DFT results

## InAlO3 in R3m, #160
GGA-PBEsol results
remark: doubtful
hole mass (harmonic mean over directions): 1.472 m_e

## PNO2F6 in C2/m, #12
SevenNet-l3i5+D3(BJ) (machine-learned potential) results
remark: doubtful: it relaxed to a cell whose proportions differ from the given one's by over 8%; without LO-TO splitting
top optical phonon: 2426 cm-1

## Ca3YLu2Rh6 in Cmmm, #65
r²SCAN results
density: 8.411 g/cm³
mean distance to the nearest neighbour: 2.877 Å
lattice constant a: 4.769 Å
lattice constant b: 14.32 Å
lattice constant c: 6.803 Å
mean distance from Y to its 8 nearest neighbours: 2.868 Å

## Ba4Y3BiO10 in P1, #1
LMBJ results
computed smallest direct gap: 4.707 eV

## A-gadolinium oxide, (10-10) plane strained biaxially by -3.6%
HISS results
net moment: 2.80 μB/atom

## Sc3Ti3W2Zn4 in I4/mmm, #139
r2SCAN+D3(BJ)-ATM results
remark: doubtful: the cell and its end members may not have kept one structure
energy of mixing from Ti3WZn2 and Sc3WZn2 in the P4/mmm structure: 16.80 meV/atom

## Pt5Pb3 in Cmmm, #65, at the lattice parameters of Rh5Pb3
r²SCAN results
density of states within about 0.2 eV of the Fermi level: 0.568 states/eV per atom

## ordered In0.5Al0.5Sb0.25As0.75 in P-4m2, #115, under uniaxial strain of +0.75% in the [001] direction
MACE-MPA-0 (machine-learned potential) results
energy relative to the unstrained cell: 0.203 meV/atom
uniaxial stress, positive in tension: 0.320 GPa